Computed values

scandium-doped wurtzite GaN (25% of cation sites), (0001) epitaxial film, biaxial strain of -3%, alloy modelled by one Ga36Sc12N48 SQS, spatially uniform P reversal passing through hexagonal BN-like layers by r2SCAN (remark: the same calculation in r2SCAN+rVV10 missed its lab check; real films switch at far lower fields) => intrinsic coercive field from the maximum slope of the switching path, forward 45.5 MV/cm, Ec,int from the path's maximum slope, backward direction 46.9 MV/cm
reaction of Al(CH3CH(CH2)CH3)3Cl* with TaCl4* to form Al(CH3CH(CH2)CH3)2Cl* and Ta(CH3CH(CH2)CH3)Cl4* on aluminum-terminated Al3Ta(110) by harmonic transition-state theory on r2SCAN+rVV10//rev-vdW-DF2 (remark: the same calculation in rev-vdW-DF2 missed its lab check on barriers; the program warned about an electronic state; the surface itself rearranges) => log10 of the forward rate constant in site⁻¹ s⁻¹ at 200 °C and unit coverages -12.9, log10 of the forward rate constant in site⁻¹ s⁻¹ at 300 °C and unit coverages -8.6, log10 of the forward rate constant in site⁻¹ s⁻¹ at 400 °C and unit coverages -5.6
Au single atom + V_Se(top) in free-standing 1T-PtSe2 monolayer by HSE06+rVV10 on r2SCAN+rVV10 geometries (remark: the same calculation in r2SCAN+rVV10 missed its lab check) => −ΔE_ads at the most stable site, relative to the free atom 3.46 eV, ETS − E_free atom for penetration through the sheet -0.77 eV, energy at the most stable site relative to an adatom on the pristine sheet -2.10 eV, transition-state energy for passing through the sheet, relative to an adatom on the pristine sheet 0.59 eV
clean TiN(100), reaction SiMe2(nBu)(NMe2) → SiMe2(nBu)* + NMe2* (SiMe2(nBu)(NMe2) = butyl(dimethylamino)dimethylsilane), 1.16 nm² of surface per supercell by rev-vdW-DF2//r2SCAN+rVV10 (remark: r2SCAN+rVV10 missed its lab check on barriers; crowded by its periodic images) => activation barrier relative to the adsorbed state 1.31 eV, ΔETS (vs. separated reactants) 0.07 eV